1. NiMnTaTi (F-43m), on the lattice of TiTaMnIr: DFT-r2SCAN ⟨dNN⟩ 2.668 Å, mean distance between the nickel site and the 8 closest atoms 2.668 Å
2. SnAlNaO4 (I-4): TM (remark: doubtful) hole eff. mass (directional harmonic avg.) 4.565 m_e